CaFe2Si2 [I4/mmm], -1% uniaxial strain along [100] by HSE12 => magnetization M 1.2 μ_B/atom
KIn3As2Te2 [P-4m2] by r2SCAN => conduction-band effective mass 0.10 m0
AlZr3 [P-6m2], on the lattice of MgZr3 by r2SCAN => N(E) within ~0.2 eV of E_F 1.111 states/eV per atom, mean Fermi velocity ⟨v_F⟩ 2.776 10⁵ m/s, directionally averaged bare plasma frequency 3.619 eV, intraband plasma energy for polarisation parallel to the basal plane 3.753 eV, c-axis Drude plasma frequency 3.335 eV, mean ρ_0 × λ over crystal directions 13.70 10⁻¹⁶ Ω m²
Ba2GeTe4 [P21/m, No. 11] by HSE06 => calculated bandgap energy 1.2 eV
Al6N5P [P31m], -1.2% biaxial strain in the (0001) plane by r2SCAN => volume per atom 11 Å³ per atom
MgTaCo2 [P4/mmm, No. 123] by r²SCAN+SOC => N(E) within ~0.2 eV of E_F 0.481 states/eV per atom, maximum local spin moment 1.001 μ_B, magnitude of the largest atomic orbital magnetic moment 0.036 μ_B
Ni4Au [R-3m, No. 166], at 8 gigapascals by EAM (force field) (remark: without LO-TO splitting) => top zone-centre optical mode 317 cm^-1
ZrSiC2 [Cm, No. 8] by r²SCAN-L (remark: doubtful) => harmonic mean of the directional hole effective masses 0.849 m0
SnPtS2Se2 [P-3m1, No. 164], (0001) in-plane biaxial strain of -1% by HISS => calculated bandgap energy 1.2 eV
Nb6CN5 [P-31m, No. 162] by PBEsol (remark: without LO-TO splitting) => top zone-centre optical mode 720 cm^-1
PdInSn [P63mc, No. 186] by PET-OMat-S (machine-learned potential) => lowest zone-centre optic mode frequency (negative when imaginary) 45.98 cm^-1
Mg3Zn3S5Se [P3m1] by HSE06 => calculated bandgap energy 2.9 eV
CsRb2InBr3Cl [Pm], -1.6% biaxial strain in the (001) plane by PBEsol => volume per atom 39 Å³ per atom
MgV2O6 [C2/m, No. 12] by LDA (remark: doubtful: it includes the strain energy of another functional's geometry) => formation enthalpy -2.7 eV/atom [measured: formation enthalpy = -2208.3 kJ/mol (298 K)]
Ba2Au [P-3m1, No. 164] by vdW-DF2 => N(E) within ~0.2 eV of E_F 0.892 states/eV per atom, mean Fermi velocity ⟨v_F⟩ 4.061 10⁵ m/s, VRH shear modulus G 5.80 GPa, Hill-averaged Young's modulus 15.08 GPa, c11 23.91 GPa, c12 7.88 GPa
ReMoSSe3 [P3m1, No. 156] by HSE06+D3(BJ) => lowest zone-centre optic mode frequency (negative when imaginary) 36.47 cm^-1